Computed values

As2 Be1 Mg1 P2 Pb1 Sn1 [P1] by HSE06 → calculated band gap Eg 0.69 eV
AlHfTaO6 (aluminum hafnium tantalum oxide) [P42nm] by r2SCAN (remark: without LO-TO splitting) → highest optical phonon frequency at Γ 851 cm⁻¹